Computed values

1. gas-phase dissociation AsH2Et → AsH2 + C2H5: ωB97M-V//ωB97X-D3(BJ) (remark: not checked against measurements) bond dissociation energy at 0 K 2.55 eV
2. gas-phase protolysis Cu(iPr-amd) + HI → CuI + HiPr-amd, HiPr-amd: N,N'-diisopropylacetamidine, iPr-amd: N,N'-diisopropylacetamidinate: ωB97X-D3(BJ) Cu-N distance (reacting bond in the first reactant) 2.02 Å, Cu-N Mayer bond order (reacting bond in the first reactant) 0.97, Hirshfeld charge on the Cu in the first reactant 0.36 e, H-I distance (reacting bond in the second reactant) 1.61 Å, H-I Mayer bond order (reacting bond in the second reactant) 0.99
3. B_Se defect in a free-standing 1T-PtSe₂ monolayer: dielectric-dependent range-separated hybrid r2SCAN highest stable charge 1 e, lowest stable charge -1 e
4. α-quartz SiO₂, N–B complex (NO–BSi), charge -1, spin 1/2, about C1 symmetry, nucleus: O with 2 Si at 1.60 to 1.63 Å, 2.73 Å from the atom with the most spin, the lower in isotropic coupling's size of 2 such: DD-PBE0 on HSE06 geometries isotropic ¹⁷O hyperfine coupling a -3.41 MHz, axial ¹⁷O hyperfine coupling b (A∥ = a + 2b) -0.99 MHz, quadrupole coupling eQVzz/h of ¹⁷O -5.62 MHz, net spin on the atom (in its Voronoi cell) 0.004 electrons
5. stepped Mo(321) with one Mo atom at a depth of 4.0 Å replaced by Al: rev-vdW-DF2 height of Al above the clean surface's top atoms -4.03 Å, displacement of Al from the lattice site 0.03 Å, distance from Al to the nearest Mo 2.73 Å, Bader charge of Al 0.96 e, largest displacement of a host atom 0.07 Å
6. pristine Ru(0001) compared to a-HfO₂ with a surface OH density of 6.7 per nm², initial uptake of tetrakis(dimethylamido)hafnium after the inhibitor 1,3-dimethylimidazol-2-ylidene (100 Pa; a full layer wherever it stays), precursor at 10 Pa: transition-state theory on r2SCAN+rVV10 (no better than guessing on published processes) (remark: this method missed its lab check on sticking probabilities; first steps on ideal surfaces, not a film's selectivity; one patch of a glass that a learned potential made; this approach missed its lab check on selectivity; uptake on Ru(0001) is rough) log10 of the uptake rate on Ru(0001) over that on HfO2 (150 °C) -36.3, log10 of the uptake rate on Ru(0001) over that on HfO2 (250 °C) -31.4, log10 of the uptake rate on Ru(0001) over that on HfO2 (350 °C) -28.0
7. elementary step *AlBr + *H → *Al + *HBr on the Al-terminated (110) surface of Al₃Ti: harmonic transition-state theory on optB88-vdW//rev-vdW-DF2 (remark: the same calculation in rev-vdW-DF2 missed its lab check on barriers; only an estimate, as no saddle converged) log10 of the forward rate constant in s⁻¹ (200 °C, per site at unit coverages) -6.0, log10 of the forward rate constant in s⁻¹ (300 °C, per site at unit coverages) -2.6, log10 of the forward rate constant in s⁻¹ (400 °C, per site at unit coverages) -0.2, log10 of the backward rate constant in s⁻¹ (300 °C, per site at unit coverages) 10.7
8. SiHF₃ adsorption on Si-terminated MnP-type RhSi(011), axes ordered b < a < c: RPBE//rev-vdW-DF2 (remark: the same calculation in rev-vdW-DF2 missed its lab check) adsorption energy (negative if bound) 0.13 eV, formation energy (against HF(g), SiH4(g) and H2(g)) -3.39 eV